Computed values

* 180° DW on (010) in o-ZrO₂ (Pca21), with the tetragonal pattern kept and the polar layers in register, strained across the polar axis by 0% along a and -3% along b: HSE06 on r²SCAN+rVV10 geometries (remark: not checked against measurements) wall energy 358.2 mJ/m², barrier for the whole wall to move one step (with oxygen staying in its cation tetrahedron) 15.5 mJ/m²
* the 180° domain wall on (100) in polar orthorhombic (Pca21) HfO2, with the tetragonal pattern kept and the polar layers in register, at -2% biaxial strain across the polar axis: r²SCAN+rVV10 (remark: not checked against measurements) wall energy 324.7 mJ/m², barrier for the whole wall to move one step (with oxygen staying in its cation tetrahedron) 84.5 mJ/m², field that removes the barrier for the whole wall to move at 0 K (with oxygen staying in its cation tetrahedron) 8.5 MV/cm, change in polarization across the wall (with oxygen staying in its cation tetrahedron) 120.4 μC/cm², expansion across the wall 1 pm
* the 180° domain wall on (010) in polar orthorhombic (Pca21) Hf0.5Zr0.5O2, with the tetragonal pattern reversed and the polar layers in register, which is locally Pbca, cations ordered in planes that alternate along c, at -1% biaxial strain across the polar axis: LDA on r²SCAN+rVV10 geometries (remark: not checked against measurements) wall energy -48.3 mJ/m², barrier for the whole wall to move one step (with oxygen crossing the cation plane) 213.3 mJ/m²